formula & case & method & remark & Si IAO charge (ground state) [e] \\
\hline
SiO2/Si0.75Ge0.25(001) strained to Si & Si atom (bonded to 3 O at 1.61 to 1.65 Å and 1 Si at 2.52 Å; 1.3 Å from the defect's centre; 5.6 Å into the amorphous SiO2 from the other interface) at an O vacancy (charge 0; 5.6 Å into the amorphous SiO2 from the interface) in a stack & hybrid DFT (HSE06) & one small model of the interface; the alloy is an ordered stand-in & 1.40 \\
SiO2 on Si(001) & Si atom (bonded to 2 H at 1.48 to 1.63 Å and 2 Si at 2.29 to 2.31 Å; bonded to the added H; 0.8 Å into the Si from the interface) at a regular Si-Si bond with added H (charge +1; 0.1 Å into the Si from the interface) in a stack & hybrid DFT (HSE06) & one small model of the interface; the passivant doesn't stay bonded at the defect; the named bond stays whole, and another breaks & 0.35 \\